We ran MACE-MPA-0 (machine-learned potential) on CuNiYMg [F4̄3m] and found that its lowest optical phonon at the zone centre (negative if imaginary) is 69.54 cm⁻¹.
When PtAg [P4/nmm] (on the lattice of RuPt) is calculated with MACE-MPA-0 (machine-learned potential), the lowest optical phonon at the zone centre (negative if imaginary) is 100.0 cm⁻¹.
In the lab, Al0.5Ga0.5As (alloy, F-43m) at ambient pressure shows a thermal conductivity of 11 W/(m K) (alloy). We ran DFT (PBEsol) on CuAu-ordered AlGaAs₂ (at 1 GPa) and found that its lowest optical phonon at the zone centre (negative if imaginary) is 80.75 cm⁻¹, its mean lattice thermal conductivity at 300 K is 36.89 W/(m K), its lattice thermal conductivity across the c axis at 300 K is 38.80 W/(m K), its lattice thermal conductivity along the c axis at 300 K is 33.09 W/(m K) and its mean lattice thermal conductivity at 300 K with a single isotope of each element is 37.39 W/(m K).
In the lab, CuInS2 (chalcopyrite, I-42d) at ambient pressure shows a thermal conductivity of 0.037 W/(cm K). We ran r2SCAN meta-GGA on chalcopyrite CuInS2 [I-42d] (at 4.5 GPa) and found that its lowest optical phonon at the zone centre (negative if imaginary) is 68.55 cm⁻¹, its mean lattice thermal conductivity at 300 K is 10.28 W/(m K), its lattice thermal conductivity across the c axis at 300 K is 10.03 W/(m K), its lattice thermal conductivity along the c axis at 300 K is 10.77 W/(m K) and its mean lattice thermal conductivity at 300 K with a single isotope of each element is 10.34 W/(m K).
We ran rigid-ion Morse (force field) on spinel nickel germanate (at 16 GPa) and found that its lowest optical phonon at the zone centre (negative if imaginary) is 185.6 cm⁻¹.
We ran PET-MAD-S 1.6 (machine-learned potential) on ZnCuAgSiSe₄ [I4̄] (-0.5% biaxial strain in the (100) plane) and found that its lowest optical phonon at the zone centre (negative if imaginary) is 45.48 cm⁻¹.
We ran r2SCAN meta-GGA on InRh₂Mg [Fm3̄m] and found that its lowest optical phonon at the zone centre (negative if imaginary) is 168.6 cm⁻¹.
When Ni₂ScSi₂ [I4/mmm] is calculated with SevenNet-0 (machine-learned potential), the lowest optical phonon at the zone centre (negative if imaginary) is 127.1 cm⁻¹.
When Al₅Ag [P3̄m1] is calculated with DFT (PBEsol), the lowest optical phonon at the zone centre (negative if imaginary) is 63.17 cm⁻¹, the resistivity from phonons at 300 K (in the basal plane) is 5.751 μΩ cm, the resistivity from phonons at 300 K (along c) is 8.522 μΩ cm, the electron-phonon coupling constant λ is 0.536 and the electrons' mean free path at 300 K is 12.75 nm.
We ran r2SCAN meta-GGA on W₂P [I4/mcm] and found that its lowest optical phonon at the zone centre (negative if imaginary) is 99.45 cm⁻¹.
We ran PET-OMat-S (machine-learned potential) on PdLaSiN [P4/nmm] and found that its lowest optical phonon at the zone centre (negative if imaginary) is 96.59 cm⁻¹.
When Cd₅Se₃Te₂ [Imm2] is calculated with r2SCAN meta-GGA, the lowest optical phonon at the zone centre (negative if imaginary) is 30.83 cm⁻¹.